LiLa₂FeO₆ (space group R3̄) by r²SCAN+U => mean phonon frequency (Li) 396 cm-1, mean phonon frequency (La) 123 cm-1, mean phonon frequency (Fe) 354 cm-1, mean phonon frequency (O) 393 cm-1
Ni4Ir (space group I4/m) by r2SCAN => mean phonon frequency (Ni) 204 cm-1, mean phonon frequency (Ir) 132 cm-1
KYBeF6 (space group P21/m) by r2SCAN => mean phonon frequency (K) 112 cm-1, mean phonon frequency (Y) 205 cm-1, mean phonon frequency (Be) 725 cm-1, mean phonon frequency (F) 294 cm-1
Mn₂AlSi (space group I4/mmm) by r2SCAN => mean phonon frequency (Mn) 203 cm-1, mean phonon frequency (Al) 302 cm-1, mean phonon frequency (Si) 274 cm-1
Ba₃NiO₄ (space group R3̄) by r²SCAN+U => mean phonon frequency (Ba) 99 cm-1, mean phonon frequency (Ni) 207 cm-1, mean phonon frequency (O) 298 cm-1
SrPtAs (space group P6₃/mmc) by r2SCAN => mean phonon frequency (Sr) 106 cm-1, mean phonon frequency (Pt) 82 cm-1, mean phonon frequency (As) 153 cm-1
Ca₅Cr₃O₁₂Cl (space group P6₃) by r²SCAN+U => mean phonon frequency (Ca) 202 cm-1, mean phonon frequency (Cr) 379 cm-1, mean phonon frequency (Cl) 161 cm-1, mean phonon frequency (O) 415 cm-1
SrMnRhO6 (space group P312) by r2SCAN => mean phonon frequency 365 cm-1, Debye temperature of the mean phonon frequency 701 K, widest phonon gap 70 cm-1, zero point energy 67.9 meV/atom, isochoric specific heat at 298 K 0.496 J/(g K)
CaMgZnF₆ (space group P3̄1c) by r2SCAN => mean phonon frequency (Ca) 225 cm-1, mean phonon frequency (Mg) 354 cm-1, mean phonon frequency (Zn) 194 cm-1, mean phonon frequency (F) 286 cm-1
Ca₃Co(SeO₃)₄ (space group I4₁/a) by r²SCAN+U => mean phonon frequency (Ca) 200 cm-1, mean phonon frequency (Co) 205 cm-1, mean phonon frequency (Se) 250 cm-1, mean phonon frequency (O) 420 cm-1
stillwellite-type barium borophosphate by r2SCAN => mean phonon frequency (Ba) 102 cm-1, mean phonon frequency (B) 823 cm-1, mean phonon frequency (P) 646 cm-1, mean phonon frequency (O) 531 cm-1
beryllium diphosphide (BeP₂) (space group P4₁2₁2) by r2SCAN => mean phonon frequency (Be) 523 cm-1, mean phonon frequency (P) 327 cm-1
RbSmSe₂ (space group R3̄m) by r²SCAN+rVV10 => mean phonon frequency (Rb) 82 cm-1, mean phonon frequency (Sm) 105 cm-1, mean phonon frequency (Se) 129 cm-1
Mn2CrVSe6 (space group R3) by r2SCAN => mean phonon frequency (Mn) 173 cm-1, mean phonon frequency (Cr) 200 cm-1, mean phonon frequency (V) 181 cm-1, mean phonon frequency (Se) 139 cm-1
C₄H₉NaO₇ (space group P1̄) by r²SCAN+rVV10 => mean phonon frequency (Na) 196 cm-1, mean phonon frequency (H) 1671 cm-1, mean phonon frequency (C) 888 cm-1, mean phonon frequency (O) 443 cm-1
Nb₉MoO₂₅ (space group C2) by r²SCAN+U => mean phonon frequency 368 cm-1, Debye temperature of the mean phonon frequency 706 K, widest phonon gap 0 cm-1, zero point energy 68.5 meV/atom, isochoric specific heat at 298 K 0.497 J/(g K)
NaCl-type strontium oxide by r2SCAN => mean phonon frequency (Sr) 145 cm-1, mean phonon frequency (O) 300 cm-1
beryllium sulfide (BeS) (space group P6₃mc) by r2SCAN => mean phonon frequency (Be) 511 cm-1, mean phonon frequency (S) 300 cm-1
LiCaN (space group Pnma) by r2SCAN => mean phonon frequency (Li) 433 cm-1, mean phonon frequency (Ca) 218 cm-1, mean phonon frequency (N) 368 cm-1
TiRu₃O₈ (space group Immm) by r2SCAN => mean phonon frequency (Ti) 231 cm-1, mean phonon frequency (Ru) 249 cm-1, mean phonon frequency (O) 466 cm-1
In₂SbAs (space group P4̄m2) by r²SCAN+rVV10 => mean phonon frequency (In) 116 cm-1, mean phonon frequency (Sb) 127 cm-1, mean phonon frequency (As) 164 cm-1
orthorhombic bismuth metasilicate (space group Cmc2₁) by r2SCAN => mean phonon frequency (Bi) 107 cm-1, mean phonon frequency (Si) 571 cm-1, mean phonon frequency (O) 430 cm-1
LaIr2Ge2 (space group P4/nmm) by r2SCAN => mean phonon frequency (La) 104 cm-1, mean phonon frequency (Ir) 114 cm-1, mean phonon frequency (Ge) 190 cm-1
X1-neodymium monosilicate by r2SCAN => mean phonon frequency (Nd) 143 cm-1, mean phonon frequency (Si) 592 cm-1, mean phonon frequency (O) 450 cm-1